Simulation summary

Compound & Case & Functional & Remark & log₁₀ of the uptake-rate ratio of W(110) to hydroxylated SiC at 150 °C & log₁₀ of the uptake-rate ratio of W(110) to hydroxylated SiC at 250 °C & log₁₀ of the uptake-rate ratio of W(110) to hydroxylated SiC at 350 °C \\
\hline
bare W(110) versus 4H-SiC(0001), with one OH on each top Si atom & initial uptake of tetrakis(dimethylamido)hafnium after the inhibitor aniline (100 Pa; a layer with a one-molecule gap in each cell wherever it stays), at 10 Pa precursor & transition-state theory on rev-vdW-DF2//r2SCAN+rVV10 (no better than guessing on published processes) & this method missed its lab check on sticking probabilities; first steps on ideal surfaces, not a film's selectivity; this approach missed its lab check on selectivity; uptake on W(110) may be too high; uptake on hydroxylated SiC may be too high & 1.1 & 3.1 & 4.4 \\